Simulation summary

## VSn2 on a Ge(110) substrate
r2SCAN with HSE06 band edges results
remark: this method failed its lab check
barrier height Φ_Bn: 0.62 eV
barrier height Φ_Bp: 0.03 eV

## Zr2Ni on 3C-SiC(110)
r2SCAN with HSE06 band edges results
remark: this method failed its lab check
barrier height Φ_Bn: 0.39 eV
barrier height Φ_Bp: 1.83 eV